DFT results

According to DFT-r2SCAN, the H interstitial near the SiO₂/Si(001) interface (model 3) (interface 1, 8.3 Å deep in Si, 2 bonded Si neighbours when charged +1, 1 when charged -1) (remark: one site in one model; a metastable level in HSE06; the same calculation in HSE06 missed its lab check) has a transition level above valence band of Si (+1/0) of 0.57 eV and a transition level above valence band of Si (0/-1) of 0.52 eV. At the DFT-HSE06 level, a Si dangling bond (backed by two N and one O) near the interface of Si4O5N2 on Si(001) (1.9 Å into the amorphous Si4O5N2 from interface 1) (remark: one site in one model; this method missed its lab check) shows a transition level above valence band of Si (+1/0) of 1.13 eV, a transition level below conduction band of Si (+1/0) of 0.00 eV, a transition level above valence band of amorphous Si4O5N2 (+1/0) of 3.56 eV and a transition level below conduction band of amorphous Si4O5N2 (+1/0) of 2.44 eV.